First-principles data

Calculations on BaAlP2O8 (P-3m1) with r²SCAN yield a lattice parameter a of 5.069 Å and a c of 7.290 Å.
Calculations on a substitutional calcium impurity at the strontium site (next to 12 Rh and 6 Zn) in Sr2Rh5Zn5 (Pmmm) (substitution level 1/4) with PBEsol yield a lattice parameter a of 4.021 Å, a unit cell dimension b of 5.509 Å, a c of 9.159 Å, an average distance from the dopant site to its 18 nearest neighbors of 3.262 Å and a volumetric strain based on volume per atom of -0.735 %.
With r²SCAN, we obtain for fcc Ir (Fm-3m) a lattice parameter a of 3.844 Å. When Ir (Fm-3m) is measured, a = 3.82 Å (fcc).
With r²SCAN, we obtain for a substitutional lithium impurity at the indium site in indium antimonide-I (substitution level 1/16) a lattice parameter a of 6.523 Å, an average distance from the dopant site to its 4 nearest neighbors of 2.690 Å and a volumetric strain based on volume per atom of -1.546 %.
Calculations on Au2Cu2Sn (P4/mbm) with r²SCAN yield a lattice parameter a of 6.989 Å, a c of 3.361 Å, a theoretical density of 12.94 g/cm3, an average nearest-neighbour interatomic distance of 2.664 Å and a shortest interatomic contact of 2.649 Å.
With HSE06, we obtain for magnesium polonide (F-43m) a lattice parameter a of 6.653 Å, a theoretical density of 5.261 g/cm3, an average nearest-neighbour interatomic distance of 2.881 Å and an average bond length from Mg to its 4 closest atoms of 2.881 Å. In the lab, MgPo (NiAs type, P63/mmc) shows a density of 6.7 g/cm³ (calculated from lattice parameters).
With r²SCAN, we obtain for Mo4Rh5Zn (P4/mmm) a lattice parameter a of 2.755 Å, a c of 18.80 Å, a theoretical density of 11.21 g/cm3, an average nearest-neighbour interatomic distance of 2.691 Å and a shortest interatomic contact of 2.635 Å.
Calculations on Ni substituting for Cu (site 3 of 3) in Cu3Ga3Se2Te4 (C2) (16.7% Ni) with HSE06 yield a lattice parameter a of 35.59 Å, a unit cell dimension b of 5.952 Å, a c of 5.911 Å, an average distance from the dopant site to its 4 nearest neighbors of 2.546 Å and a volumetric strain based on volume per atom of -0.109 %.